chlorine adatom on amorphous InGaZnO4 with a surface OH density of 6.9 per nm², adsorbate density 0.86 nm^-2 | r²SCAN+rVV10 (remark: one small patch, and a learned potential made the glass; the surface is metastable, as it has a lower form) | net QTAIM charge of the adsorbate -0.67 e | vacuum level shift upon adsorption 0.19 eV | adsorbate magnetic moment, Hirshfeld spin analysis, magnitude 0.00 μB
gaseous WH2F, name: fluorodihydridotungsten | binary-encounter-Bethe (BEB) theory on Hartree-Fock orbitals with an ωB97M-V threshold (remark: not checked against measurements; Hartree-Fock's electronic state may differ from DFT's) | total electron impact ionisation cross-section at 10 eV 0.0978 Å² | total electron impact ionisation cross-section at 12 eV 0.359 Å² | total electron impact ionisation cross-section at 15 eV 1.22 Å² | total electron impact ionisation cross-section at 20 eV 2.73 Å² | total electron impact ionisation cross-section at 30 eV 4.84 Å² | total electron impact ionisation cross-section at 50 eV 6.38 Å²
amorphous In-Zn-O with In:Zn = 1:1, O atom (bonded to 1 In and 2 Zn at 1.93 to 2.04 Å), pristine structure from quench run 4 | r²SCAN with semicore states (remark: such values missed their lab check; a learned potential made the glass) | ¹⁷O QCC (C_Q) 3.93 MHz
monoclinic HfO2 (P21/c), interstitial Mo, in its lowest form at each charge | HSE06 (remark: the supercell may bias an open shell's anisotropy; not checked against measurements) | strain derivative of the defect formation energy, dE_f/dε, for biaxial tension in the (001) plane, q = +2, E_F at the VBM -73 meV/% | strain derivative of the defect formation energy under uniaxial tension along [100], charge state +2, Fermi level at the VBM 54 meV/%
product complex of the gas-phase abstraction Ru(dmpd)2 + OH → Ru(CH3C(CH2)CHC(CH2)CH2)(dmpd) + H2O, doublet; dmpd: 2,4-dimethylpentadienyl | r²SCAN-D4//ωB97X-D3(BJ) (remark: not checked against measurements) | relative enthalpy ΔH at 298 K (isolated reactants taken as zero) -127.3 kJ/mol
interstitial F in a stack of amorphous Al2O3 between TaN(001) electrodes with 4.8 more O per nm², 2.0 Å from the electrode's outer plane at interface 1, 8.0×10¹³ per cm² | PBEsol (remark: one site in one model) | number of electrons donated to the metal gate by the defect, Bader partitioning -0.63 | Bader charge of the F atom -0.85 e
a shorted capacitor of wurtzite AlN (0001) between Nb(110) electrodes, 8 cation planes thick, bcc Nb strained to fit the film, abrupt single-domain model | LDA on r²SCAN+rVV10 geometries (remark: the same calculation in r2SCAN+rVV10 missed its lab check; includes any change in the interface's bonding) | electron barrier change ΔΦ_n upon polarization switching (away from the electrode minus toward it) -0.44 eV
F at the Ir(111)/TiN(111) coincidence interface with N-terminated TiN, ground-state interstitial site, one solute per 1.02 nm² of interface, 16:13 surface-cell match, rotation angle 13.9°, TiN under 0.8% and 0.8% in-plane strain | r2SCAN (remark: not checked against measurements; an idealized interface, with no sites tried inside the TiN) | ΔE_seg (bulk Ir substitutional reference, negative = exothermic segregation) -3.36 eV
TiN (Fm-3m), randomly placed N vacancies, 2.9 per 100 lattice sites, or 6% of the N sites | r²SCAN on PBEsol geometries | approximate percentage of the projected density of states at E_F on Ti atoms 90 % | approximate percentage of the projected density of states at E_F on N atoms 10 %
(2×1) Si(001) with H termination everywhere else, band of the rock of SiH3 bonded to Ge (4 modes per cell) at the reacting site after the step Si2H6(g) → SiH3* + SiH3* (at neighbouring atoms of two dimers in one row (bare Ge and bare Ge)), cell covering 2.4 square nanometres | PBEsol (remark: not checked against measurements; the product may have lower forms) | infrared intensity I_⊥ (per cell, field perpendicular to the surface plane) 1.4 km/mol
In-substituted wurtzite GaN (16.7% cation-site substitution), no applied stress, one SQS realization with cell contents Ga40In8N48, uniformly poled (one domain) | r2SCAN (remark: not checked against measurements) | C11 329 GPa | C12 128 GPa | C13 96 GPa | C33 358 GPa | C44 87 GPa
3-atom Ti cluster on the bare (001) surface of tetragonal, β-Mo2N-type W2N, lowest-energy structure found, unreacted with the surface | r²SCAN+rVV10 (remark: this method missed its lab check; rests on an intact structure that is metastable against reacting with the surface; the program warned about an electronic state; the slab's magnetism may be an artefact; the surface is metastable, as it has a lower form) | energy released per atom when isolated adatoms aggregate into the cluster (positive if exothermic) 0.19 eV | detachment energy of one atom to an isolated adatom 0.40 eV | energy per metal atom referenced to the bulk phase of the metal -0.06 eV | average binding energy per atom of the supported cluster, free-atom reference (positive = bound) 4.93 eV